[r2SCAN+SOC] thorium germanide Th3Ge2 in P4/mbm, No. 127, ε_biax = -2.25% in the (001) plane: calculated bandgap = 0.00 eV